Computed values

otherwise H-covered Si(001)-2×1, with one Ge atom just under the site, reaction SiHCl3(g) → SiHCl2* + Cl* (dissociative adsorption) at the two atoms of one dimer (bare Si and bare Si), 2.36 nm² cell
functional: transition-state theory on ωB97M-V//r2SCAN+rVV10
remark: r2SCAN+rVV10 missed its lab check on barriers
log10 of the surface reaction rate constant in s⁻¹, starting from the adsorbed state, at 800 °C: 10.9
log10 of the surface reaction rate constant in s⁻¹, starting from the adsorbed state, at 1000 °C: 11.1

otherwise H-covered Si(001)-2×1, reaction Si3H8(g) → Si2H5* + SiH3* (dissociative adsorption) at neighbouring atoms of two dimers in one row (bare Si and bare Si), 2.36 nm² cell
functional: transition-state theory on HSE06-D3(BJ)//r2SCAN+rVV10
remark: r2SCAN+rVV10 missed its lab check on barriers
log10 of the surface reaction rate constant in s⁻¹, starting from the adsorbed state, at 800 °C: 10.6
log10 of the surface reaction rate constant in s⁻¹, starting from the adsorbed state, at 1000 °C: 10.8

clean (111) surface of Ir, reaction Me* → CH2* + H* (ligand's decomposition on a metal; following CH4 → Me* + H), slab model with a 1.02 nm² lateral cell
functional: transition-state theory on r2SCAN+rVV10
common logarithm of the reaction rate constant over the barrier (s⁻¹) at T = 100 °C: 9.4
common logarithm of the reaction rate constant over the barrier (s⁻¹) at T = 200 °C: 9.9
common logarithm of the reaction rate constant over the barrier (s⁻¹) at T = 300 °C: 10.3
common logarithm of the reaction rate constant over the barrier (s⁻¹) at T = 400 °C: 10.5

H-covered diamond(111), reaction H* + H* → H2(g) (recombinative desorption) at two neighbouring top atoms (C-H and C-H), simulation box cross-sectional area: 0.88 nm2
functional: transition-state theory on rev-vdW-DF2//r2SCAN+rVV10
remark: r2SCAN+rVV10 missed its lab check on barriers; a spin crossing wasn't calculated; its electronic state is in doubt
decadic logarithm of the unimolecular rate constant in s⁻¹ for barrier crossing at 700 °C: -5.1
decadic logarithm of the unimolecular rate constant in s⁻¹ for barrier crossing at 900 °C: -1.6
decadic logarithm of the unimolecular rate constant in s⁻¹ for barrier crossing at 1100 °C: 0.8

α-cristobalite SiO2(101) with 4.9 F per nm², ligand transfer F* + Si(CH3)4 → CH3* + SiF(CH3)3, which hands CH3 to a top Si atom (originally bonded to 3 O and 1 F), 1.63 nm² cell
functional: transition-state theory on rev-vdW-DF2//r2SCAN+rVV10
remark: r2SCAN+rVV10 missed its lab check on barriers
log10 of the surface reaction rate constant in s⁻¹ at 150 °C, from the adsorbed state: -17.0
log10 of the surface reaction rate constant in s⁻¹ at 250 °C, from the adsorbed state: -11.5
log10 of the surface reaction rate constant in s⁻¹ at 350 °C, from the adsorbed state: -7.8

otherwise hydrogen-covered GaN(0001) surface, reaction CH3* + H* → CH2* + H2(g) (elimination from an adsorbed fragment; the group's H leaves with the other site's H) at two neighbouring top atoms (Ga-CH3 and Ga-H), fractional H surface coverage 0.75, slab supercell with 1.05 nm² surface area per side
functional: transition-state theory on RPBE//r2SCAN+rVV10
remark: not checked against measurements
common logarithm of the reaction rate constant over the barrier (s⁻¹) at T = 700 °C: -0.3
common logarithm of the reaction rate constant over the barrier (s⁻¹) at T = 900 °C: 1.8
common logarithm of the reaction rate constant over the barrier (s⁻¹) at T = 1100 °C: 3.2

otherwise H-covered 4H-SiC(0001), reaction SiH3* → SiH2* + H* (decomposition of an adsorbed fragment; the group's H moves to a surface Si atom that is two bonds from its site) at two neighbouring top atoms (Si-SiH3 and bare Si), 0.98 nm² cell
functional: transition-state theory on HSE06-D3(BJ)//r2SCAN+rVV10 with a CCSD(T) cluster correction
remark: r2SCAN+rVV10 missed its lab check on barriers
common logarithm of the reaction rate constant over the barrier (s⁻¹) at T = 1100 °C: 11.0
common logarithm of the reaction rate constant over the barrier (s⁻¹) at T = 1350 °C: 11.3
common logarithm of the reaction rate constant over the barrier (s⁻¹) at T = 1600 °C: 11.5

bare Si₀.₇₅Ge₀.₂₅(001)-2×1 surface, epitaxially strained to silicon (−1.0%), reaction GeH4(g) → GeH3* + H* (dissociative adsorption) at the two atoms of one dimer (bare Si and bare Si), slab model with a 2.36 nm² lateral cell
functional: transition-state theory on rev-vdW-DF2//r2SCAN+rVV10
remark: r2SCAN+rVV10 missed its lab check on barriers; one random arrangement of the alloy
log10 of the surface reaction rate constant in s⁻¹, starting from the adsorbed state, at 800 °C: 10.4